Calculated properties

crystal & space group & case & theory & result \\
\hline
Ge1 Mn3 & P6₃/mmc, No. 194 & point defect Ga_Ge, 25% Ga & DFT-PBEsol & lattice parameter along the a axis 5.079 angstrom; c lattice constant 4.102 angstrom; ⟨dNN⟩ (dopant site, 12-fold coordination) 2.547 angstrom; change in average atomic volume -0.352 % \\
super-Cmcm InSb & - & point defect S_Sb (6-fold site), 1 in 12 & DFT-PBEsol & lattice parameter along the a axis 6.003 angstrom; unit-cell edge length b 6.139 angstrom; c lattice constant 17.58 angstrom; change in average atomic volume -0.887 % \\
Cu3 Pd13 & Amm2, No. 38 & - & DFT-r2SCAN & lattice parameter along the a axis 7.689 angstrom; unit-cell edge length b 7.718 angstrom; c lattice constant 7.735 angstrom \\
Al1 Ba2 O6 Ta1 & R3̄m, No. 166 & point defect Cd_Al (site 1 of 2), 1 in 4 & DFT-r2SCAN & lattice parameter along the a axis 5.829 angstrom; c lattice constant 28.85 angstrom; ⟨dNN⟩ (dopant site, 6-fold coordination) 2.247 angstrom; change in average atomic volume 5.219 % \\
wurtzite CdSe & P6₃mc, No. 186 & point defect Nb_Cd, 5.56% Nb & DFT-r2SCAN & lattice parameter along the a axis 4.354 angstrom; c lattice constant 7.071 angstrom; ⟨dNN⟩ (dopant site, 4-fold coordination) 2.583 angstrom; change in average atomic volume 0.309 % \\
Al8 Cr1 & I4/mmm, No. 139 & - & DFT-r2SCAN & lattice parameter along the a axis 8.427 angstrom; c lattice constant 3.950 angstrom; mass density 3.171 g cm⁻³; nearest-neighbor distance averaged over all atoms 2.749 angstrom; shortest interatomic distance 2.729 angstrom \\
fluorite-type PtAl₂ & - & point defect Pd_Pt, 1 in 8 & DFT-r2SCAN & lattice parameter along the a axis 5.901 angstrom; ⟨dNN⟩ (dopant site, 8-fold coordination) 2.565 angstrom; change in average atomic volume 0.013 % \\
Ba1 S3 Sc2 & P3̄m1, No. 164 & point defect In_Sc, 1 in 8 & DFT-PBEsol & lattice parameter along the a axis 3.878 angstrom; c lattice constant 9.856 angstrom; ⟨dNN⟩ (dopant site, 6-fold coordination) 2.779 angstrom; change in average atomic volume 3.744 % \\